DFT results

According to PBE linear response, mean field, LuMnCo4 [Cmmm] (transition: Curie) has a linear-response mean-field estimate of the Curie point of 1334 K.

According to HSE06, GaMg4LiO6 [C2/m] has a magnetic moment of 0.0 μB/atom.